Computed values

[DFT (r2SCAN)] low-density a-InGaZnO₄ (ρ = 4.75 g/cm³), O atom (bonded to 2 Ga and 2 Zn; 2.83 Å from the defect) at an O vacancy holding two H (charge 0; as two H on metals; the missing O was bonded to 1 In, 1 Ga and 1 Zn; nearest metals Ga at 2.0 Å, Zn at 2.2 Å, In at 2.2 Å, Ga at 3.0 Å and Zn at 3.7 Å) (remark: such values missed their lab check; a learned potential made the glass): ¹⁷O quadrupolar coupling constant C_Q = 2.85 MHz, electric field gradient asymmetry parameter = 0.86